Simulation summary

crystal & case & theory & remark & total energy minus that of the AbBcA BaAcB stacking [meV per unit cell] & electrostatic potential difference (vacuum above minus vacuum below) [mV] & interlayer charge transfer (electrons moved from the lower to the upper layer) [×10¹² cm⁻²] \\
\hline
bilayer of α-In2Se3-type Al2Te3 (fourfold side down) in AbBcA CbBaC stacking & sites lettered from the bottom, anions in capitals & r2SCAN+rVV10 & not checked against measurements; rough, as the gap is nearly or fully closed & 1.65 & -2517.0 & -7.06 \\